Simulation summary

| crystal | space group | system | method | remark | result |
|---|---|---|---|---|---|
| ordered Sn0.5Ge2.5C | Cm | nitrogen substituting for carbon (NC) (next to 2 Ge and 2 Sn), substituted fraction x = 1/8 | LDA | - | average DOS within approximately ±0.4 eV of the Fermi level 0.138 states/eV per atom |
| Mo5Ge3 | C2/c | lead substituting for molybdenum (PbMo) (6-fold site), substituted fraction x = 1/20 | PBEsol | - | average DOS within approximately ±0.4 eV of the Fermi level 0.725 states/eV per atom |
| Hf3Rh2CuGaAl2 | Cm | tin substituting for aluminum (SnAl), substituted fraction x = 1/6 | HSE06 | doubtful: the average over energy may be far from the value at the Fermi level itself, and can even change the other way | average DOS within approximately ±0.4 eV of the Fermi level 0.239 states/eV per atom |
| Ni5Al | Cmmm | Au substituting for Ni (site 2 of 3), 1 in 30 | AM05 | - | average DOS within approximately ±0.4 eV of the Fermi level 1.280 states/eV per atom; spin polarization near the Fermi level -21.67 %; net μ_spin per cell 6.182 μB; highest spin moment of any atom 0.252 μB |
| K3ZrTa2O9 | P-3m1 | - | optB86b-vdW | - | average DOS within approximately ±0.4 eV of the Fermi level 0.406 states/eV per atom |
| Y2HfN3 | P-3m1 | - | vdW-DF-cx | - | average DOS within approximately ±0.4 eV of the Fermi level 0.186 states/eV per atom |
| Mo3VS6Se2 | P-6m2 | antimony substituting for sulfur (Sb_S) (site 2 of 3), substituted fraction x = 1/18 | r2SCAN+rVV10 | - | average DOS within approximately ±0.4 eV of the Fermi level 0.206 states/eV per atom; spin polarization near the Fermi level -1.89 %; net μ_spin per cell 3.484 μB; highest spin moment of any atom 1.026 μB |
| YFe6Ga6 | Immm | neutral Y-on-Fe antisite (site 1 of 2), 26-atom cell | r2SCAN | - | average DOS within approximately ±0.4 eV of the Fermi level 0.533 states/eV per atom; spin polarization near the Fermi level -20.40 %; net μ_spin per cell 23.21 μB; highest spin moment of any atom 2.716 μB |
| TaNb2Si6 | C222 | - | r2SCAN+SOC | - | average DOS within approximately ±0.4 eV of the Fermi level 0.287 states/eV per atom |
| GeSiCSn | Cm | gallium substituting for silicon (GaSi) (site 3 of 3), 8.33% Ga doping | optPBE-vdW | - | average DOS within approximately ±0.4 eV of the Fermi level 0.106 states/eV per atom |
| YZnGe | P6_3/mmc | - | LDA | - | average DOS within approximately ±0.4 eV of the Fermi level 0.257 states/eV per atom |
| Mg15Si | P-6m2 | neutral magnesium vacancy (VMg) (site 4 of 5), 48-atom simulation cell | HSE03 | - | average DOS within approximately ±0.4 eV of the Fermi level 0.361 states/eV per atom |
| Ti2WAl | Fm-3m | - | LDA | doubtful: the average over energy may be far from the value at the Fermi level itself, and can even change the other way | average DOS within approximately ±0.4 eV of the Fermi level 0.694 states/eV per atom |
| PuRu2Si2 | I4/mmm | lanthanum substituting for plutonium (LaPu), substituted fraction x = 1/5 | PBEsol | - | average DOS within approximately ±0.4 eV of the Fermi level 1.524 states/eV per atom; spin polarization near the Fermi level 65.62 %; net μ_spin per cell 20.53 μB; highest spin moment of any atom 4.851 μB |
| TaFeAs | Pnma | molybdenum substituting for tantalum (MoTa), substituted fraction x = 1/8 | N12 | - | average DOS within approximately ±0.4 eV of the Fermi level 0.629 states/eV per atom |
| SrAgSn6 | P4/mmm | - | TM | - | average DOS within approximately ±0.4 eV of the Fermi level 0.436 states/eV per atom |